Computed values

compound, space group, system, functional, refractive index at 589 nm with excitons, experimental value
zinc-blende beryllium sulfide, -, +1.5% biaxial (111) strain at constant perpendicular cell length, HSE06+BSE, 2.504, -
pyrite-type silica, Pa-3, -, HSE06+BSE, 1.888, "SiO2 (quartz, P3121): refractive index = 1.544 (at 589 nm, birefringent)"
orthorhombic ordered Al0.25Ga0.75N, Amm2, -, HSE06+BSE, 2.297, -
orthorhombic CaO3Zn2, Immm, -, HSE06+BSE, 2.115, -
trigonal calcium astatide, P-3m1, -, HSE06+BSE, 2.362, -
high-pressure clinoenstatite (magnesium metasilicate), -, +5.4% [001]/[010] shear strain, HSE06+BSE, 1.720, "unstrained MgSiO3 (enstatite (orthorhombic)): refractive index = 1.65 (at 589 nm, single value)"
rhombohedral Al2MgO6Sn, R3, -, HSE06+BSE, 1.928, -
ZnSnO3, R-3c, -, HSE06+BSE, 2.135, -